YAH (yttrium orthoaluminate) by DFT (r2SCAN) → calculated direct gap E_g,dir 4.745 eV
tetragonal MgPd2Ti in P4/mmm by DFT (r2SCAN) (remark: doubtful: the average over energy may be far from the value at the Fermi level itself, and can even change the other way) → electronic density of states near the Fermi level (within about 0.2 eV) 0.824 states/eV per atom